formula  symmetry  system  theory  remark  result  expt.
BaSrHf2O6  I-42m  -  GGA-PBEsol  doubtful  mh* (harmonic average over directions) 1.567 m_e  -
(010) double perovskite RuCoLa2O6 surface  -  film thickness 8.6 Å  GGA-PBE  -  vacuum work function 4.11 eV  -
FeCl2  R-3m  sheet, 1 layer  LDA  -  vacuum work function 5.68 eV  -
(11-20) trigonal AlScYN3 surface  P3m1  film thickness 8.0 Å  LDA  doubtful: it includes the strain energy of another functional's geometry  specific surface energy 2.49 J/m²  -
rhombohedral ordered Ga0.4In0.6As  R3m  -  HSE06+D4  -  computed electronic band gap 0.40 eV  -
monoclinic ordered BiSbSe0.5Te2.5  Cm  -  SevenNet-l3i5+D3(BJ) (machine-learned potential)  -  formation energy -0.22 eV/atom  -
trigonal PtTe2  P-3m1  neutral hydrogen in an interstitial position (H_i), 27-atom supercell, Te-rich conditions  r2SCAN+D3(BJ)  -  ΔEf 0.94 eV  -
C  R-3  (10-11) surface, 13.4 Å film, hydrogen-capped  HSE06@PBE  -  ionization energy 4.49 eV  -
rhombohedral BiSbTe3  R3m  -  PBEsol+D3(BJ)  doubtful: the gap is so narrow that the bands may be crossed or inverted  computed lowest direct bandgap 0.025 eV  -
monoclinic GeSi2  Cm  neutral lithium in an interstitial position (Li_i), 36-atom supercell, Ge-rich conditions  MACE-MPA-0 (machine-learned potential)  -  ΔEf 0.11 eV  -
(11-20) trigonal Si2CGe surface  P3m1  film thickness 7.0 Å  GGA-PBE  -  ionization energy 4.49 eV  -
rhombohedral GeSb2Se4  R3m  neutral missing antimony atom (VSb) (site 2 of 2), 28-atom supercell, elemental reference states  PET-MAD-S 1.6 (machine-learned potential)  doubtful: it includes the strain energy of another functional's geometry  ΔEf 0.28 eV  -
GeS  -  As substituting for S in a sheet, 1 in 16  MACE-MPA-0 (machine-learned potential)  -  substitutional energy 1.13 eV  -
(10-10) cinnabar CdTe surface  -  film thickness 17.0 Å  GGA-PBEsol  -  ionization energy 4.84 eV  CdTe (F-43m): ionisation energy = 5.8 eV
rhombohedral Sn2CGe  R3m  -  MACE-MPA-0 (machine-learned potential)  -  bulk modulus B 73 GPa  -
triclinic ordered K2Se1.5S1.5  P1  -  GGA-PBE  -  electron effective mass m* 0.49 m_e  -
(001) scheelite-type WPbO4 surface  I41/a  film thickness 5.8 Å  LDA  -  average nearest-neighbor distance 1.921 Å; film thickness measured between the outermost atomic centers 4.231 Å; minimum interatomic distance 1.764 Å  -
PdPt2Ni12  C2/m  -  EAM (force field)  -  V/N 11.7 Å³/atom  -
ordered Hf0.5Zr0.5O2  -  (010)-cut slab, thickness: approx. 10 Å, indexing: ordered cell, substitution: S for outermost O  HSE06@PBE  -  computed lowest direct bandgap 3.828 eV  -
trigonal Na3Cl2I  P-3m1  neutral missing chlorine atom (VCl), supercell size: 24 atoms  GGA-PBE  -  average outward displacement of the defect's nearest neighbors 0.031 Å; largest displacement of a host atom 0.033 Å  -
(110) tetragonal ordered Cs0.5K0.5 surface  P4/mmm  film thickness 12.2 Å  GGA-PBE  doubtful: it includes the strain energy of another functional's geometry  specific surface energy 0.08 J/m²  -
(001) γ-TaNO surface  -  film thickness 19.2 Å  GGA-PBEsol  -  average nearest-neighbor distance 1.940 Å; film thickness measured between the outermost atomic centers 17.47 Å; minimum interatomic distance 1.870 Å  -
trigonal Sn3Ge2Si  P3m1  neutral missing germanium atom (VGe) (next to 1 Ge and 3 Sn), 24-atom supercell, elemental reference states  PET-OMAD-S (machine-learned potential)  -  ΔEf 1.33 eV  -
rhombohedral CrInO3  R3c  -  GGA-PBEsol  -  a-axis length 5.258 Å; lattice constant c 13.62 Å  -